Calculated properties

r2SCAN+rVV10 run on polar orthorhombic (Pca21) ZrO2 with S on 3.12% of the anion sites, stress-free, Zr32O62S2 cell (remark: not checked against measurements) finished: VRH bulk modulus = 202 GPa, Hill average of the shear modulus, μH = 100 GPa